{"formula": "monoclinic La-Ru-Zn compound La4Ru2Zn3", "sg": "C2/m", "xc": "DFT-r2SCAN", "volume-specific absorption cross-section σ_abs/V of a small sphere in H₂O (400–700 nm) [μm²/μm³]": 15, "volume-specific absorption cross-section σ_abs/V of a small sphere in H₂O (700–1350 nm) [μm²/μm³]": 5.6}